Computed values

An atomically thin sheet of PbSnO$_2$ (space group P4/nmm, No. 129) (3L) was studied in PBE0@PBE (remark: doubtful), where its ionization potential (IP) equals 4.3 eV.